{"formula": "KBiGeTe3", "sg": "P3m1", "xc": "r2SCAN+rVV10", "effective mass of holes in the a–b plane [mₑ]": 0.81, "hole eff. mass (c direction) [mₑ]": 3.7}
{"formula": "KZnSb", "sg": "P-6m2", "xc": "r2SCAN+rVV10", "effective mass of holes in the a–b plane [mₑ]": 0.24, "hole eff. mass (c direction) [mₑ]": 5.1}
{"formula": "URa2S6", "sg": "P42/nmc", "xc": "r2SCAN+rVV10", "effective mass of holes in the a–b plane [mₑ]": 2.1}
{"formula": "GaCoAg2F7 weberite", "xc": "r2SCAN+U", "mh* (∥ a) [mₑ]": 4.9, "hole eff. mass (c direction) [mₑ]": 9.4, "mh* (∥ b) [mₑ]": 16}